- Li2CaSi (110) [P4/mmm, No. 123], 5.0 Å film: PBE surface energy per unit area 0.40 J/m²
- rhodium dioxide (110) [P4_2/mnm, No. 136], 6.3 Å film: PBEsol surface energy per unit area 1.38 J/m²
- silicon carbide (10-10) [P6_3/mmc, No. 194], 4.9 Å film: non-SCC DFTB (tight binding) surface energy per unit area 1.44 J/m² [expt.: SiC (hexagonal, P63mc): mean surface energy = 3 J/m²]
- cadmium antimonide (010) [Pbca, No. 61], 8.3 Å film: PBEsol surface energy per unit area 0.39 J/m²
- YScInN3 (100) [Imm2, No. 44], 10.0 Å film: PBE+rVV10L (remark: doubtful: it includes the strain energy of another functional's geometry) surface energy per unit area 2.27 J/m²
- NbC [P63/mmc], (10-10) surface, 8.0 Å film: PBEsol surface energy per unit area 2.86 J/m² [expt.: NbC (Fm-3m): mean surface energy = 2.35 J/m²]
- NiCu2 (311) [Fm-3m, No. 225], 11.4 Å film: SevenNet-l3i5 (machine-learned potential) surface energy per unit area 1.53 J/m²
- potassium (111) [Im-3m, No. 229], 12.0 Å film: SevenNet-l3i5 (machine-learned potential) surface energy per unit area 0.00 J/m² [expt.: K (bcc, Im-3m): mean surface energy = 0.149 J/m²]